First-principles data

DFT (r2SCAN) run on amorphous In-Zn mixed oxide with a molar In-to-Zn ratio of 1:3, Zn atom (bonded to 4 O at 1.90 to 2.03 Å) (the 3rd highest in coupling of 4 such), melt-quench model no. 5, without defects (remark: such values missed their lab check; a learned potential made the glass; the sign means little, as η is near 1) finished: ⁶⁷Zn quadrupolar coupling constant C_Q = -22.3 MHz, EFG asymmetry parameter η = 0.95
hybrid DFT (HSE06) run on HfSiO4 [I4_1/amd], pair made of a substitutional B impurity at the Si site and a substitutional N impurity at the O site, charge +3, spin 1/2, about C1 symmetry, nucleus: O with 1 N at 1.17 Å and 2 Hf at 2.43 to 2.59 Å, 1.17 Å from the atom with the most spin finished: p contribution to the site's PAW-sphere spin magnetisation = 0.154 electrons
rev-vdW-DF2 run on aminated m-HfO2(001) carrying 3.8 μ2-NH2 and 3.8 μ2-OH per nm², band of the O-H stretch of hydrogen-bonded OH bonded to two Hf (the lower in wavenumber of 2 such; one mode per cell) at the reacting site after the step N-H* + MoO2Cl2 → N-MoO2Cl* + HCl, 1.1 nm² per periodic cell (remark: the product may have lower forms) finished: average length of the stretching bonds = 1.026 Å
r2SCAN+rVV10//rev-vdW-DF2 run on SiI2OH* → SiIOH* + I* on the Si-terminated Mo5Si3(110) surface (remark: not checked against measurements) finished: ΔE of reaction with adsorbates at infinite separation = -0.91 eV
rev-vdW-DF2 run on bare Au(111), ordered monolayer of the phosphonic acid C6H6F9O3P (R-PO(OH)2 → RPO3H* + ½ H2, R = 1H,1H,2H,2H-perfluorohexyl), 2.75 molecules per nm², 1 per cell (remark: without the herringbone reconstruction) finished: number of gauche dihedrals in the tail chains = 0 per cell, mean number of surface anchoring bonds = 2 per molecule, average adsorbate–substrate bond length d(O–Au) = 2.30 Å
ωB97M-V/SMD//B3LYP-D4 run on the aqueous cleavage of the Si-C bond of SiF3-CH2Si(OH)3 (a cluster model of SiC or SiCO) by F⁻, 3 further explicit waters, etchant at 1 mol/L, an alternative to the lowest path found, associative path (remark: this method missed its lab check; the vibrations don't confirm a saddle) finished: ΔG‡ at 25 °C (maximum rise in G from the reactants or any prior minimum) = 127.5 kJ/mol
PBE0-D3(BJ)//ωB97X-D3(BJ) run on gas-phase dissociative electron attachment e⁻ + Co(tBu-dad)2 → Co(tBu-dad) + tBu-dad⁻, tBu-dad: 1,4-di-tert-butyl-1,4-diazabutadiene (remark: not checked against measurements; a ground state's spin is unsure) finished: Eth (thermochemical, 0 K) = 3.20 eV
harmonic transition-state theory on r2SCAN+rVV10//rev-vdW-DF2 run on reaction Ir(MeCp)(chd)* → Ir(cyclo[C(CH2)CHCHCHCH])(chd)* + H* on Ir(100), chd: 1,3-cyclohexadiene (remark: the same calculation in rev-vdW-DF2 missed its lab check on barriers; an adsorbate's ring lies on the surface, and has nearly left its metal) finished: log10 of the rate constant of the forward reaction in s⁻¹ at 200 °C = 6.2, log10 of the rate constant of the forward reaction in s⁻¹ at 300 °C = 7.4, log10 of the rate constant of the forward reaction in s⁻¹ at 400 °C = 8.2, common logarithm of the rate constant of the back reaction in s⁻¹ per site, at 300 °C and unit coverages = -8.4
ωB97M-V//ωB97X-D3(BJ) run on gaseous SeCl(NEt2), name: chloro(diethylamido)selenium (remark: the ion is at best metastable) finished: change in cation energy upon geometry optimization from the neutral structure = -0.63 eV
rev-vdW-DF2 run on Al/Ru-terminated RuAl(110) with adsorbed RuH(PF3)4 (remark: this method missed its lab check) finished: E_form using solid Ru and HF, PH3 and H2 gases as references = -10.32 eV
PBEsol on HSE06 geometries run on rutile GeO2 [P42/mnm], Zn on Ge's site, charge +1, spin 3/2, about C2h symmetry, nucleus: Zn with 6 O at 1.95 to 2.06 Å, part of the defect, 2.06 Å from the atom with the most spin (remark: another electronic state than HSE06's; not a gapped ground state in this method) finished: zinc-67 nuclear quadrupole coupling constant (NQCC) = 22.9 MHz, spin density integrated over the atom's Voronoi cell = 0.197 electrons
optB88-vdW//rev-vdW-DF2 run on SiCl3 adsorbed on Si-terminated Mo3Si(110) precovered with 11.8 O per nm², slab cell with a surface area of 1.35 nm² (remark: the same calculation in rev-vdW-DF2 missed its lab check on clean surfaces; the surface itself rearranges; the layer has a lower arrangement that the search missed) finished: formation energy w.r.t. HCl(g) + SiH4(g) + H2(g) = -3.26 eV
PBEsol on r2SCAN geometries run on MoC [P-6m2], Ge diffusing by the vacancy mechanism, substitutional on the C site, paired with a C vacancy, chemical potentials limited by the elemental phases or spontaneous vacancy formation, competing compounds neglected (remark: the same calculation in r2SCAN missed its lab check; diffusion in real samples may be far faster) finished: diffusion activation energy at the equilibrium vacancy concentration under Mo-rich conditions = 4.17 eV, diffusion activation energy at the equilibrium vacancy concentration under C-rich conditions = 4.62 eV
DFT (r2SCAN) run on amorphous In-Ga mixed oxide with a molar In-to-Ga ratio of 3:1, In atom (bonded to 6 O at 2.18 to 2.36 Å), melt-quench model no. 8, without defects (remark: such values missed their lab check, which had only other elements; a learned potential made the glass) finished: indium-115 quadrupolar coupling C_Q = -134 MHz, EFG asymmetry parameter η = 0.76
rev-vdW-DF2 run on SiClN(CH3)2* → N(CH3)2* + SiCl* on Si/Ti-terminated Ti5Si3(0001) (remark: this method missed its lab check; the program warned about an electronic state) finished: activation energy (Ea) relative to the adsorbed reactant state = 1.24 eV
DFT (PBEsol) run on W(110) bearing 0.5 ML O at threefold hollow sites in a (2×1) arrangement, band of the skeletal bend at N bonded to two C and two W (mixed with the rock of CH3 bonded to N; symmetric W-N stretch of N bonded to two C and two W; the higher in wavenumber of 2 such; one mode per cell) at the reacting site after the step SiMe3(NMe2) → SiMe3* + NMe2*, 1.1 nm² per periodic cell (remark: not checked against measurements; the product may have lower forms) finished: integrated IR absorption intensity per cell, polarised along the surface normal = 0.2 km/mol